First-principles data

Calculations on Pb2Bi2Te5 (No. 164) with the study of doping limits (r2SCAN+rVV10, against HSE06's band edges) yield a n-type doping limit below the conduction-band bottom of 0.32 eV and a p-type doping limit above the valence-band top of 0.20 eV. With the study of doping limits (r2SCAN, against HSE06's band edges), we obtain for stillwellite-type PrGeBO5 (No. 144) a n-type doping limit below the conduction-band bottom of 1.84 eV and a p-type doping limit above the valence-band top of 1.34 eV. With the study of doping limits (r2SCAN+rVV10, against HSE06's band edges), we obtain for orthorhombic perovskite praseodymium indate a n-type doping limit below the conduction-band bottom of 0.24 eV and a p-type doping limit above the valence-band top of 0.57 eV. With the study of doping limits (r2SCAN, against HSE06's band edges), we obtain for Cd2Sn3O8 (No. 12) a n-type doping limit below the conduction-band bottom of -1.10 eV and a p-type doping limit above the valence-band top of 1.37 eV. With the study of doping limits (r2SCAN+rVV10, against HSE06's band edges), we obtain for Be2SnGeP4 (I-4) a n-type doping limit below the conduction-band bottom of 0.11 eV and a p-type doping limit above the valence-band top of -0.13 eV. With the study of doping limits (r2SCAN+rVV10, against HSE06's band edges), we obtain for Mg2Cd2Te3S (C2) a n-type doping limit below the conduction-band bottom of -0.136 eV and a p-type doping limit above the valence-band top of 0.16 eV. Calculations on HgZn2Te3 (Cc) with the study of doping limits (r2SCAN+rVV10, against HSE06's band edges) yield a n-type doping limit below the conduction-band bottom of 0.31 eV and a p-type doping limit above the valence-band top of -0.45 eV. Calculations on wurtzite zinc telluride with the study of doping limits (r2SCAN+rVV10, against HSE06's band edges) yield a n-type doping limit below the conduction-band bottom of 0.57 eV and a p-type doping limit above the valence-band top of -0.78 eV.